## Mg2NbMoO6 in R3
HSE06 results
highest Mo on-site moment magnitude within atom-centered spheres: 1.68 μB

## Na2Co5Mo4O16Cl4 in P-1
HSE06 results
highest Co on-site moment magnitude within atom-centered spheres: 2.60 μB

## In2V2O7 in Fd-3m
HSE06 results
highest V on-site moment magnitude within atom-centered spheres: 0.81 μB

## C10H18Cu2N4O10 in P-1
HSE06 results
highest Cu on-site moment magnitude within atom-centered spheres: 0.73 μB

## KMnW2O8 in C2/m
HSE06 results
highest Mn on-site moment magnitude within atom-centered spheres: 3.30 μB

## K3HgMn2Cl9 in P-3m1
HSE06 results
highest Mn on-site moment magnitude within atom-centered spheres: 4.43 μB

## BaAgCr2O8 in P-1
HSE06 results
highest Ag on-site moment magnitude within atom-centered spheres: 0.53 μB
highest O on-site moment magnitude within atom-centered spheres: 0.10 μB

## K6TlBr8 in P-31m
HSE06 results
highest Tl on-site moment magnitude within atom-centered spheres: 0.27 μB